## KInSb₃P (P2₁/m)
AMSET without the carriers' screening of phonons (r²SCAN's bands fitted to HSE06's, with spin-orbit coupling) results
electron mobility at n = 10¹⁹ cm⁻³ and 300 K (AMSET): 120 cm² V⁻¹ s⁻¹

## CuZnAuSiTe4 (I-4)
AMSET without the carriers' screening of phonons (r²SCAN's bands fitted to HSE06's, with spin-orbit coupling) results
electron mobility at n = 10¹⁹ cm⁻³ and 300 K (AMSET): 277 cm² V⁻¹ s⁻¹